First-principles data

Task: estimate the r²SCAN+rVV10 result for the reaction Si-H* + Zr(NMe2)4 → Si-NMe2* + ZrH(NMe2)3 (ligand's swap with surface hydrogen) on Si(100)-(2×1), with one H on each dimer atom (1.18 nm² cell).
Answer: equilibrium length of the product's newly created Si-N bond 1.73 Å

Task: estimate the r²SCAN+rVV10 result for the reaction N-H* + SiH3(NiPr2) → N-SiH3* + HNiPr2 (first ligand exchange) on amorphous Si3N4 with 4.3 NH2 and 4.3 NH per nm² (1.16 nm² cell) (remark: its edge-sharing tetrahedra may be unusually reactive; one patch of a glass that a learned potential made).
Answer: equilibrium length of the product's newly created Si-N bond 1.70 Å